DFT results

corundum-type V2O3 (R-3c), (10-11) surface, 4.0 Å film
functional: r2SCAN+D3(BJ)
calculated band gap: 0.0 eV
lab value: bulk V2O3 (phase not stated): band gap = 0.6 eV (approximate, insulating phase below about 150 K)

Sc2HfP2 (P4/mbm)
functional: hybrid DFT (HSE06)
calculated band gap: 0.0 eV

zinc-blende AlP (F-43m)
functional: hybrid DFT (HSE06)
calculated band gap: 2.3 eV
lab value: band gap = 2.5 eV (0 K)

(001) V2MoAu surface (P4/nmm), 12.3-Å-thick slab
functional: hybrid DFT (HSE06)
calculated band gap: 0.0 eV

Hf3SSe3Te2 (Cm)
functional: HSE03
calculated band gap: 0.3 eV

Zr2NbAg, thin film exposing the (110) face, thickness of about 7 Å, with substitution of the outermost Ag by Cd
functional: DFT (PBEsol)
calculated band gap: 0.0 eV

(110) MgRh2Al surface (P4/mmm), 6.4-Å-thick slab
functional: hybrid DFT (HSE06)
calculated band gap: 0.0 eV

(10-10) LuIrAl surface (P-62m), 6.0-Å-thick slab
functional: hybrid DFT (HSE06)
calculated band gap: 0.0 eV

(100) ordered Cd0.6Zn0.4S0.4Te0.6 surface (Imm2), 4.3-Å-thick slab
functional: r2SCAN+rVV10
calculated band gap: 1.7 eV

B4P2AsSb (R3m), (11-20) surface, 8.4 Å film
functional: DFT-LDA
calculated band gap: 0.3 eV

VMo2 (C2/m), (001) surface, 17.4 Å film
functional: hybrid DFT (HSE06)
calculated band gap: 0.0 eV

(11-20) SrUO4 surface (R-3m), 7.8-Å-thick slab
functional: PBEsol+U
calculated band gap: 2.5 eV

(100) AgHg2AlSe4 surface (I-42m), 6.0-Å-thick slab
functional: hybrid DFT (HSE06)
calculated band gap: 2.7 eV

Hg2SiTe4 (I-42m)
functional: r2SCAN+rVV10+SOC
calculated band gap: 0.8 eV

(100) ordered Mg0.4Cd0.2Zn0.4S surface (I-4m2), 7.8-Å-thick slab
functional: DFT (PBEsol)
calculated band gap: 2.4 eV

FeAsSe (P2_1/c)
functional: HISS
calculated band gap: 1.2 eV
lab value: band gap = 0.6 eV (arsenopyrite type, ceramic, thermal gap, from data at 600-900 K, resistivity versus temperature)

(001) LaAs2 surface (P2_1/c), 15.2-Å-thick slab
functional: DFT (PBEsol)
remark: doubtful: the gap is so narrow that the bands may be crossed or inverted
calculated band gap: 0.1 eV

Zr3AlO (Cmcm)
functional: hybrid DFT (HSE06)
calculated band gap: 0.0 eV

(100) CuSnBiTe3 surface (P2_1/m), 9.0-Å-thick slab
functional: hybrid DFT (HSE06)
calculated band gap: 0.0 eV

Nb4B7C (P-6m2)
functional: HISS
calculated band gap: 0.0 eV

Ba3SrRh2H10 (Pmm2)
functional: mTASK
calculated band gap: 1.4 eV

ZrSnS3Se (Cm), sheet, 2 layers
functional: r2SCAN+D3(BJ)
calculated band gap: 0.5 eV

(010) Rh2B surface (Pnma), 3.8-Å-thick slab
functional: HISS+SOC
calculated band gap: 0.0 eV

(101) Mg4AgGa5 surface (P4/mmm), 8.9-Å-thick slab
functional: hybrid DFT (HSE06)
calculated band gap: 0.0 eV

ordered MoS0.5SeTe0.5 (C2/m)
functional: r2SCAN+D3(BJ)
calculated band gap: 0.6 eV

LaIr2Al3 (Cmcm)
functional: DFT (r2SCAN)
calculated band gap: 0.0 eV

(001) Pd2B surface (Pnnm), 4.7-Å-thick slab
functional: DFT-LDA
calculated band gap: 0.0 eV

Au3Ag4 (Immm)
functional: HSE12s
calculated band gap: 0.0 eV

FeCo4Ni (P3m1), (11-20) surface, 3.7 Å film
functional: hybrid DFT (HSE06)
calculated band gap: 0.0 eV

(10-10) La2PdAl6 surface (P-3m1), 21.0-Å-thick slab
functional: hybrid DFT (HSE06)
calculated band gap: 0.0 eV

Sc2Se3 (R-3c)
functional: SCAN
calculated band gap: 1.5 eV
lab value: Sc2Se3 (Fddd): band gap = 2.13 eV

(001) CsInBr2 surface (C2/c), 16.7-Å-thick slab
functional: hybrid DFT (HSE06)
calculated band gap: 3.0 eV